When the neutral Al self-interstitial in AlMg3Sr4 [P4/mmm, No. 123] (32 atoms/cell) is calculated with r2SCAN, the density of states within about 0.4 eV of the Fermi energy is 0.710 states/eV per atom.

We ran LDA on a (0001) slab of Nb3N2 [R-3c, No. 167] (10.3 Å thick film) and found that its density of states within about 0.2 eV of the Fermi energy is 0.662 states/eV per atom.

When NbRb2Cl6 [Fm-3m, No. 225] is calculated with vdW-DF3-opt1 (remark: doubtful: the average over energy may be far from the value at the Fermi level itself, and can even change the other way), the density of states within about 0.4 eV of the Fermi energy is 0.750 states/eV per atom.

When a (101) slab of In2Pt [I4/mcm, No. 140] (4.2 Å thick film) is calculated with HSE06 (remark: doubtful: it includes the strain energy of another functional's geometry), the surface energy is 0.79 J m⁻².

When a (010) slab of GaRbP [C2/m, No. 12] (5.9 Å thick film) is calculated with HSE06, the electron affinity (EA) is 2.07 eV.

When the neutral Mg self-interstitial in Ga2Zn6Mg [Immm, No. 71] (27-atom cell, μi = μi(pure element)) is calculated with PBEsol (remark: doubtful: a label or description may not fit the structure that was computed), the defect formation energy is -0.03 eV.

We ran LDA on Pb replacing Sn in Nb2ZrSnS8 [P3m1, No. 156] (substitution level 1/4) (remark: doubtful: it includes the strain energy of another functional's geometry) and found that its ΔE_sub is 1.58 eV.

We ran HSE06 on a neutral vacancy on the La sublattice in InPd2La2 [P4/mbm, No. 127] (30-atom cell, μi = μi(pure element)) (remark: doubtful: it includes the strain energy of another functional's geometry) and found that its defect formation energy is 3.54 eV.

When WB2 [R-3m, No. 166] is calculated with r2SCAN, the density of states within about 0.4 eV of the Fermi energy is 0.266 states/eV per atom.

When Ag2GaAlO4 [I-4] is calculated with vdW-DF3-opt2, the atomic volume is 13.2 Å^3/atom.

When In replacing Mg (site 3 of 3) in ordered Mg0.375Cd0.25Zn0.375S [Pm, No. 6] (substitution level 1/6) is calculated with PBEsol (remark: doubtful: the moment doesn't fit the electron count, so bands are partly filled on this k-mesh), the total spin magnetic moment of the cell is 0.556 μB and the largest on-site spin moment is 0.115 μB.

We ran r2SCAN on neutral Mo on the Te site (site 3 of 3) in ordered MoS0.5Te1.5 [P-6m2, No. 187] (36 atoms/cell) (remark: doubtful: the moment doesn't fit the electron count, so bands are partly filled on this k-mesh) and found that its computed electronic gap between occupied and empty levels is 0.000 eV.

We ran SevenNet-0 (machine-learned potential) on the neutral H self-interstitial in Ca5Ge3H [I4/mcm, No. 140] (36-atom cell, μi = μi(pure element)) and found that its defect formation energy is -0.40 eV.

When HgAg2SiS3Se [Cm, No. 8] is calculated with SCAN+rVV10, the average electron effective mass is 0.15 mₑ.

We ran r2SCAN on a neutral vacancy on the Te sublattice (site 2 of 6) in PtZrHfTe6 [P3m1, No. 156] (36 atoms/cell) (remark: doubtful: the average over energy may be far from the value at the Fermi level itself, and can even change the other way) and found that its density of states within about 0.4 eV of the Fermi energy is 0.314 states/eV per atom.

We ran r2SCAN on BaMgGe [Pnma] and found that its Voigt–Reuss–Hill shear modulus is 20.17 GPa, its isotropic Young's modulus in the Voigt–Reuss–Hill (VRH) scheme is 49.84 GPa, its VRH Poisson's ratio is 0.235, its speed of sound (longitudinal, polycrystalline) is 3.574 km s⁻¹, its transverse elastic wave velocity in the polycrystal is 2.102 km s⁻¹ and its Debye temperature ΘD from the average sound velocity is 227.3 K.

When the (100) surface of YInO3 [Pnma] (5.8 Å film) is calculated with HSE06, the surface energy is 1.28 J m⁻².

We ran r2SCAN on a (110) film of Ba3Zn2Ge4 (about 8 Å thick (on the ordered crystal's own axes), with Mg for the outermost Zn) and found that its computed electronic band gap is 0.00 eV.

We ran HSE06 on a (100) slab of CoLuH3 [Cmcm, No. 63] (7.1 Å thick film) and found that its ionization potential is 3.45 eV.

When a (110) slab of GaNiRhMn [F-43m, No. 216] (6.2 Å thick film) is calculated with PBEsol, the surface energy is 1.88 J m⁻².

We ran LDA on a (11-20) slab of PtSrBaGe [R3m, No. 160] (8.8 Å thick film) and found that its vacuum work function is 2.92 eV.

We ran HSE06 on NiTa8B6 [Amm2, No. 38] (pair in the close arrangement) (remark: doubtful: it includes the strain energy of another functional's geometry) and found that its pair interaction energy (negative = attractive) is -0.663 eV.

When Sn2ZnSr [P21/m, No. 11] is calculated with PBEsol, the atomic volume is 26.4 Å^3/atom.

When a (110) slab of ordered In0.5Al0.5Bi [I-42d, No. 122] (7.0 Å thick film) is calculated with r2SCAN, the surface energy is 0.41 J m⁻².